Calculated properties

HSE06 on r2SCAN geometries gives an O atom (bonded to 2 In and 2 Zn at 1.98 to 2.27 Å) in a-InGaZnO4 cooled at a rate of 270 × 10¹² K/s (defect-free quenched configuration #5) (remark: such values missed their lab check; a learned potential made the glass; the sign means little, as η is near 1) a C_Q (e²qQ/h) of ¹⁷O of 1.21 MHz.

LAK on r2SCAN geometries predicts that an O atom (bonded to 1 In and 3 Zn at 2.03 to 2.38 Å) in amorphous In-Zn-O with In:Zn = 1:2 (defect-free quenched configuration #1) (remark: such values missed their lab check; a learned potential made the glass) has a C_Q (e²qQ/h) of ¹⁷O of 4.45 MHz.

r²SCAN gives an O atom (bonded to 2 In, 1 Ga and 1 Zn; 3.84 Å from the defect) at an O vacancy holding one H (charge +1; as H on metal; the missing O was bonded to 2 In and 1 Zn; nearest metals In at 1.9 Å, In at 2.2 Å, Zn at 3.0 Å, Ga at 3.2 Å and In at 3.7 Å) in amorphous mixed oxide of indium, gallium and zinc in the atomic proportions 3:1:1 (remark: such values missed their lab check; a learned potential made the glass; includes a lasting rearrangement of the glass) a C_Q (e²qQ/h) of ¹⁷O of -3.75 MHz and a η_Q of 0.57.

HSE06 on r2SCAN geometries gives an O atom (bonded to 1 In and 3 Zn; 3.27 Å from the defect) at an O vacancy (charge 0; the missing O was bonded to 4 Zn; nearest metals Zn at 1.4 Å, Zn at 1.7 Å, Zn at 2.1 Å, Zn at 2.5 Å and Zn at 3.6 Å) in amorphous In-Zn-O with In:Zn = 1:5 (remark: such values missed their lab check; a learned potential made the glass) a C_Q (e²qQ/h) of ¹⁷O of -2.18 MHz.